lanthanum nickel silicide La₃Ni₂Si₃ in Cmcm, (110)-oriented surface, 7.6 Å thick layer
functional: DFT-LDA
remark: doubtful: it includes the strain energy of another functional's geometry
surface formation energy: 1.41 J m⁻²